Calculated properties

With HSE06, we obtain for the cubic SnInSr2(110) surface [Fm-3m] (5.6 Å slab) a calculated band gap Eg of 0.00 eV.

With r2SCAN+rVV10, we obtain for the orthorhombic Sc7Ge2Te2(010) surface [Imm2] (6.9 Å slab) an electronic DOS in a window of about ±0.2 eV centered on the Fermi energy of 1.110 states/eV per atom.

With PBEsol, we obtain for the tetragonal PdTaTiHf(110) surface [P4mm] (9.1 Å slab) an electron work function of 4.22 eV.

With vdW-DF-cx, we obtain for orthorhombic Ru2BaO6 [Pbam] an electronic DOS in a window of about ±0.4 eV centered on the Fermi energy of 0.673 states/eV per atom.

Calculations on a neutral Ag vacancy (4-fold site) in Ba2MgAg3Zn4 [P-4m2] (30-atom cell, from the pure elements) with r2SCAN yield an E_f of 0.93 eV.

With PBEsol, we obtain for a film with its surfaces parallel to the (110) planes of Cu4Ni (≈8-Å-thick layer, film plane {210} in the underlying cubic frame, outermost Cu exchanged for Ir) an avg. NN distance rNN of 2.445 angstrom, a vertical height h between the lowest and highest atoms of 7.006 angstrom and a distance from a substituted site to the nearest host atom in the film of 2.429 angstrom.

Calculations on tetragonal Ca2SrNSb [P4/mmm] with PET-OMat-S (machine-learned potential) yield a G_Hill of 44.07 GPa, an E_VRH of 103.2 GPa, a single-crystal elastic constant C11 of 112.2 GPa, a single-crystal elastic constant C12 of 29.99 GPa, a single-crystal elastic constant C13 of 20.15 GPa and a single-crystal elastic constant C33 of 107.2 GPa.

Calculations on the Au_Al^0 defect in triclinic Al4Au8Y [P-1] (26-site supercell, all Δμ = 0 relative to the elemental phases) with PBEsol yield an E_f of 0.83 eV.

Calculations on tetragonal Ni4S [P-42_1c] with PET-OMat-S (machine-learned potential) (remark: without LO-TO splitting) yield a highest optical phonon frequency at Γ of 365 cm-1.

Calculations on Mo substituting for Ta in TaRuPt2 [P4/mmm] (1 in 8) with r2SCAN yield a cell parameter a of 3.858 angstrom, a lattice parameter c of 4.049 angstrom, a doped-site bond distance d_avg, averaged over the 12 nearest neighbours of 2.755 angstrom and a relative change in volume per atom of -0.239 %.

With MACE-MPA-0+D3(BJ) (machine-learned potential), we obtain for a neutral Se vacancy (site 4 of 7) in Cd6Zn2SSe7 [P3m1] (48-atom cell, from the pure elements) an E_f of 2.34 eV.

With PBEsol, we obtain for the H_i^0 defect in tetragonal Sn3Ir4La2Ge [P-4m2] (30-site supercell) an electronic DOS in a window of about ±0.4 eV centered on the Fermi energy of 0.514 states/eV per atom.

With HSE06, we obtain for the Te_Sb defect in orthorhombic In4N2PSb [Amm2] (1 of 4 replaced) an electronic DOS in a window of about ±0.4 eV centered on the Fermi energy of 0.094 states/eV per atom.

With r2SCAN, we obtain for the V_W^0 defect (next to 3 Ti and 11 W) in rhombohedral W6Ti [R-3m] (28-site supercell) a displacement d_max of the most displaced host atom of 0.053 angstrom.

Calculations on a film with its surfaces parallel to the (10-10) planes of beryllium nitride (thickness ~7 Å, Mg replacing the outermost Be atoms) with HSE06 yield a CBM depth below vacuum of 1.89 eV.

Calculations on the orthorhombic PdTi5(100) surface [Cmmm] (4.4 Å slab) with r2SCAN+SOC yield an electron work function of 4.04 eV.

Calculations on TiCrCo10 [P1] with OFR2 (remark: doubtful) yield a magnetic moment of 0.83 Bohr magnetons per atom.

Calculations on the Zn_Ni defect in tetragonal Ni4Si [I4/m] (6.25% Zn substitution) with r2SCAN yield an electronic DOS in a window of about ±0.4 eV centered on the Fermi energy of 0.952 states/eV per atom.

Calculations on the tetragonal Al5NiRu4(110) surface [P4/mmm] (8.4 Å slab) with r2SCAN yield an electronic DOS in a window of about ±0.2 eV centered on the Fermi energy of 0.710 states/eV per atom.

Calculations on the (010) surface of Li3TaO4 [C2/m] (4.6 Å film) with PBEsol yield a surface energy γ of 1.94 J m⁻².

Calculations on the rhombohedral CoLa2Si(11-20) surface [R3m] (8.1 Å slab) with HSE06 (remark: doubtful: it includes the strain energy of another functional's geometry) yield a surface energy γ of 0.94 J m⁻².

With PBEsol, we obtain for Pb substituting for Ga in Zn3GaO4 [I-42m] (1 in 4) a substitution energy E_sub of 1.50 eV.

Calculations on the rhombohedral ZrNaS2(11-20) surface [R-3m] (7.2 Å slab) with HSE06 yield a calculated band gap Eg of 0.00 eV.

Calculations on the Pb_Si defect (site 2 of 9) in orthorhombic ordered Ge0.5Si4.5C [Pmm2] (1 of 36 replaced) with LDA yield an electronic DOS in a window of about ±0.4 eV centered on the Fermi energy of 0.072 states/eV per atom.

Calculations on a neutral Sr vacancy in Sr2Au3Ga6 [P31m] (33-atom cell) with HSE06 yield an electronic DOS in a window of about ±0.4 eV centered on the Fermi energy of 0.354 states/eV per atom.

Calculations on the Si_Al defect (site 6 of 6) in trigonal Al6Cu3Co [P3m1] (1 of 18 replaced) with r2SCAN+rVV10 yield a substitution energy E_sub of 0.95 eV.

With WC, we obtain for orthorhombic ZnCa2SrO4 [Cmcm] (remark: doubtful: it includes the strain energy of another functional's geometry) a formation energy from the elements of -2.56 eV atom⁻¹.

Calculations on trigonal Mn2GeI6 [P-31m] with LDA (VWN) (remark: not the ground state) yield a magnetic moment of 1.11 Bohr magnetons per atom.

With PBEsol, we obtain for the Bi_Se defect (site 2 of 2) in trigonal Pb3SSeTe [P3m1] (1 of 6 replaced) (remark: doubtful) a total magnetization of the cell of 0.194 Bohr magnetons and a max. atomic spin moment ms of 0.046 Bohr magnetons.

Calculations on the N_i^0 defect in trigonal Al2Ta4CN [P-3m1] (32-site supercell, all Δμ = 0 relative to the elemental phases) with HSE06 (remark: doubtful: it includes the strain energy of another functional's geometry) yield an E_f of -1.17 eV.

Calculations on tetragonal Ni2Sc3Mg [P4/mmm] with HSE06 yield an electronic DOS in a window of about ±0.2 eV centered on the Fermi energy of 0.525 states/eV per atom.

With PBEsol, we obtain for the Ge_Ga^0 defect (4-fold site) in orthorhombic Ga3Zn4Sr2Ge [C222] (30-site supercell) an electronic DOS in a window of about ±0.4 eV centered on the Fermi energy of 0.338 states/eV per atom.